Calculated properties

Q: What does r2SCAN+U give for rhombohedral NbTiMgCuO$_{6}$ (space group R$\bar{3}$, no. 148)?
A: The magnetic moment per atom is 0.00 μB/atom.